Formula; Symmetry; System; Theory; Remark; ΔE_f [eV]
Sc3Ir2Zn; P4/mmm; neutral Ir-on-Sc antisite (14-fold site), 24-atom cell, from the pure elements; PET-MAD-S 1.6 (machine-learned potential); -; 1.5
CuS2Sb; P-1, #2; neutral Sb vacancy defect, 32-atom cell, from the pure elements; LDA; doubtful: it includes the strain energy of another functional's geometry; 1.5
GeHfNi; F-43m, #216; neutral Ni self-interstitial, 24-atom cell, from the pure elements; SCAN+rVV10; doubtful: it includes the strain energy of another functional's geometry; 0.8
Au6MgNi; P4/mmm, #123; neutral antisite Mg on the Au sublattice (site 1 of 2), 32-atom cell, from the pure elements; GAM; doubtful: it includes the strain energy of another functional's geometry; -0.6
AlIn6P5Sb2; R3m, #160; neutral Sb vacancy defect (next to 1 Al and 3 In), 42-atom cell, from the pure elements; TM; doubtful: it includes the strain energy of another functional's geometry; 1.5
PbCd5S3Se3; Cm; neutral Se interstitial, 36-atom cell, from the pure elements; r2SCAN+rVV10; -; 0.7
AsB2Ta3; P6_3/mmc, #194; neutral antisite As on the B sublattice, 36-atom cell, from the pure elements; PBEsol; -; 2.3
NbW2; P-3m1, #164; neutral W vacancy defect (next to 3 Nb and 5 W), 36-atom cell, Nb-rich; r2SCAN+SOC; doubtful: it includes the strain energy of another functional's geometry; 4.1
Ba2InLuSe5; P2_1, #4; neutral antisite In on the Lu sublattice, 36-atom cell, from the pure elements; HSE06; -; 3.9
Zn3In2Ge3N8; Cmm2; neutral In vacancy (site 1 of 2), 32-atom cell, from the pure elements; SevenNet-l3i5 (machine-learned potential); doubtful: the cell, or its vacuum, may be too small for this result; 1.8
CaLaRh4In2; P-6m2; neutral Ca vacancy, 32-atom cell, from the pure elements; r2SCAN+SOC; doubtful: it includes the strain energy of another functional's geometry; 3.6
ordered In0.4Ga0.4Al0.2As; I-4m2, #119; neutral Ga vacancy defect, 30-atom cell, from the pure elements; LDA; doubtful: it includes the strain energy of another functional's geometry; 3.6
Ba2RuH6; Fm-3m; neutral Ru vacancy, 36-atom cell, from the pure elements; SCAN+rVV10; -; 6.4
BGa3N3P; P3m1, #156; neutral P vacancy defect, 32-atom cell, from the pure elements; r²SCAN; -; 3.7
Hg2InRbTe4; I222, #23; neutral Rb vacancy defect, 32-atom cell, from the pure elements; r²SCAN; doubtful: it includes the strain energy of another functional's geometry; 3.8
Ga2Rh2Sr; I4/mmm, #139; neutral Sr vacancy defect, 25-atom cell, from the pure elements; HSE06; doubtful: it includes the strain energy of another functional's geometry; 3.7
Mg2O6SbSc; R3, #146; neutral antisite Sb on the Mg sublattice (site 2 of 2), 40-atom cell, from the pure elements; SevenNet-0 (machine-learned potential); -; 5.7
La3Ni2N3P2; I4/mmm; neutral N vacancy (next to 6 La), 50-atom cell, from the pure elements; SevenNet-0 (machine-learned potential); -; 2.1
ordered SnS0.5Se1.5; Pmn2_1, #31; neutral Sn vacancy defect (next to 2 S and 4 Se), 24-atom cell, from the pure elements; PET-MAD-S 1.6+D3(BJ) (machine-learned potential); -; 2.9
La5S8Y3; R-3m, #166; neutral antisite Y on the La sublattice (site 1 of 3), 32-atom cell, from the pure elements; HSE06; doubtful: it includes the strain energy of another functional's geometry; 0.2
Mo3N7TaW3; Cm, #8; neutral W vacancy defect (site 1 of 3), 42-atom cell, from the pure elements; HSE06; doubtful: it includes the strain energy of another functional's geometry; -2.1
Hf2ZrC3; P-3m1; neutral C vacancy (site 3 of 4), 36-atom cell, from the pure elements; mBEEF; doubtful: it includes the strain energy of another functional's geometry; 1.0
Ti2FeRh2CuAl2; P-4m2; neutral Ti-on-Rh antisite (site 1 of 2), 32-atom cell, from the pure elements; PBEsol; -; 2.3
Al11Re4; P-1, #2; neutral antisite Re on the Al sublattice (site 5 of 6), 30-atom cell, Re-rich; MACE-MPA-0 (machine-learned potential); -; 0.7
HfZr4Se10; C2/m; neutral Se vacancy (site 1 of 5), 30-atom cell, from the pure elements; BEEF-vdW; -; 3.0
YZr2Pt9; P4/mmm; neutral Pt vacancy (site 3 of 4), 24-atom cell, from the pure elements; PBEsol; -; 2.5
Ga5AlN3Sb3; Cm; neutral O interstitial, 36-atom cell, from the pure elements; HSE06; -; -2.5
Al5As4GaSb2; P3m1, #156; neutral As vacancy defect (site 3 of 4), 48-atom cell, from the pure elements; r²SCAN; -; 4.4
ordered LaZn2Ga0.5Al1.5; P-4m2, #115; neutral La vacancy defect, 30-atom cell, from the pure elements; r²SCAN; -; 4.5
Al3N7Sc4; Cm, #8; neutral Al vacancy defect (site 3 of 3), 42-atom cell, from the pure elements; PET-OMat-S (machine-learned potential); -; 7.0
CGe7; R3m, #160; neutral C vacancy defect, under -1.6% of biaxial strain in the (111) plane, 32-atom cell, Ge-rich; PBEsol; -; 1.7
InGaAl4As6; P3m1; neutral Al-on-As antisite (site 2 of 6), 48-atom cell, from the pure elements; r2SCAN+D3(BJ); doubtful; 3.9